First-principles data

The (110) face of Te1 Zn1 (thickness t = 15.0 Å) was studied in r2SCAN+D3(BJ), where its electron affinity equals 3.18 eV. In the lab, Te1 Zn1 (F-43m) shows an electron affinity of 3.5 eV (300 K).
Within PBE+D4, a two-dimensional structure of δ-GaSe (2L) is found to have an electron affinity of 4.10 eV. In the lab, GaSe (phase not stated) shows an electron affinity of 3.35 eV.
Within HSE06@PBE, the (11-20) face of α-GeTe in R3m (thickness t = 8.4 Å) is found to have an electron affinity of 3.93 eV. Experimentally, GeTe (R3m) has an electron affinity of 4.2 eV (2e+20 carriers per cm³, from Al-Al2O3-GeTe junction, tunnelling).
Within r2SCAN+D3(BJ), a sheet of In2SeS in P63mc (1 layer) (remark: doubtful) is found to have an electron affinity of 4.44 eV.
The (110) surface of zinc-blende GaAs in F-43m (16.3 Å film) was studied in PBE, where its electron affinity equals 4.17 eV. As measured, the (110) surface of GaAs (F-43m) has an electron affinity of 4.07 eV (single crystal, (110) face, photoelectric threshold minus gap).
Within PBE, the (11-20) face of rhombohedral Li1 Sc1 Te2 in R3m (thickness t = 4.6 Å) is found to have an electron affinity of 3.88 eV.
The (010) face of orthorhombic ordered Hf0.5Zr0.5O2 in Pmmn (thickness t = 3.5 Å) was studied in PBE, where its electron affinity equals 2.22 eV.
The (010) surface of K2Au2GeSe4 in Fddd (7.0 Å film) was studied in r2SCAN, where its electron affinity equals 3.20 eV.
Within HSE06, the (11-20) face of rhombohedral ordered PbS0.5Se0.5 in R-3m (thickness t = 8.5 Å) is found to have an electron affinity of 3.25 eV.
Within vdW-DF2, a two-dimensional structure of monoclinic ordered W0.8Mo0.2S2 in Cm (1-layer-thick film) is found to have an electron affinity of 4.24 eV.
Within PBEsol, the (100) face of orthorhombic La4 N2 Se3 in Pnnm (thickness t = 10.8 Å) is found to have an electron affinity of 3.47 eV.
The (11-20) face of trigonal P2 Si1 Zn1 in P3m1 (thickness t = 9.5 Å) was studied in PBE, where its electron affinity equals 4.77 eV.
Within PBE, the (110) surface of zinc-blende AlP in F-43m (7.7 Å film) is found to have an electron affinity of 4.39 eV.
Within LDA, a sheet of Sb2Te3 in R-3m (3 layers) is found to have an electron affinity of 4.62 eV.
A neutral S-on-W antisite (SW) in a sheet of S2 W1 (cell size N_atoms = 36) was studied in LDA, where its electron affinity equals 5.04 eV.
The (100) surface of Pb4SnSe5 in I4/mmm (8.6 Å film) was studied in r2SCAN+rVV10, where its electron affinity equals 3.62 eV.
Within HSE06, the (001) face of alpha-cristobalite SiO2 in P4_12_12 (thickness t = 8.9 Å) is found to have an electron affinity of 4.14 eV. In experiments on SiO2 (amorphous), the electron affinity is 0.9 eV (298 K).
The (11-20) face of trigonal Cd3 S1 Se2 in P-3m1 (thickness t = 3.9 Å) was studied in PBEsol, where its electron affinity equals 4.33 eV.
Within PBEsol, the (001) face of B1 LiCl (thickness t = 15.4 Å) is found to have an electron affinity of 1.10 eV.
Within PBE, the (001) surface of rock-salt MgSe in Fm-3m (8.2 Å film) is found to have an electron affinity of 3.71 eV.
Within HSEsol, a thin (100)-oriented layer of Ba2 O6 Pb1 Sn1 (about 9 Å thick, with selenium in place of the outermost oxygen) is found to have an electron affinity of 6.27 eV.
The (100) face of monoclinic Nb1 O4 Y1 in P2_1 (thickness t = 15.3 Å) was studied in HSE06+D3(BJ)-ATM, where its electron affinity equals 3.84 eV.
Within WC, the (010) face of monoclinic Ge2 S1 Sn1 Te2 in Cm (thickness t = 6.3 Å) is found to have an electron affinity of 4.18 eV.
The (001) face of orthorhombic F3 Mg1 Na1 in Pnma (thickness t = 10.7 Å) was studied in LDA, where its electron affinity equals 2.64 eV.
The (11-20) face of trigonal ordered Si0.5Ge0.5 in P-3m1 (9.9 Å thick hydrogen-passivated film) was studied in PBE, where its electron affinity equals 3.47 eV.
Within PBE, the (11-20) face of trigonal ordered MgS0.5Se0.5 in P3m1 (thickness t = 10.3 Å) is found to have an electron affinity of 3.29 eV.
A two-dimensional structure of bulk Janus 3R-MoSSe (2L) was studied in HSE06@PBE (remark: doubtful), where its electron affinity equals 4.51 eV.
Within vdW-DF-cx, a two-dimensional structure of rhombohedral S1 Se1 W1 in R3m (3L) (remark: doubtful) is found to have an electron affinity of 3.44 eV.
Within LDA, a sheet of Bi2Te2Se in R-3m (1 layer) is found to have an electron affinity of 4.53 eV.
A sheet of Ga6TeSe3S2 in Cm (2 layers) was studied in LDA (remark: doubtful), where its electron affinity equals 4.43 eV.
Within PBE, the (11-20) face of CuPt-ordered In0.5Ga0.5Sb in R3m (thickness t = 9.1 Å) is found to have an electron affinity of 3.96 eV.
The (100) face of tetragonal Cd2 S1 Se2 Zn1 in I-4m2 (thickness t = 4.2 Å) was studied in r2SCAN, where its electron affinity equals 3.57 eV.